DFT results

SrCaF2Br2 (space group P-1)
functional: SevenNet-0 (machine-learned potential)
isotropic shear modulus μ (Hill approximation): 8.72 GPa
Young's modulus (Voigt–Reuss–Hill average): 23.11 GPa
VRH Poisson's ratio: 0.325
vL (polycrystal): 3.178 km s⁻¹
transverse wave speed cT in a polycrystalline solid: 1.617 km s⁻¹
elastic-constant Debye temperature TD: 179.8 K